Formula & Space group & Theory & K$_0$ [GPa] \\
\hline
KBiRu$_2$O$_6$ & P4/mmm, tetragonal & PBEsol & 198 \\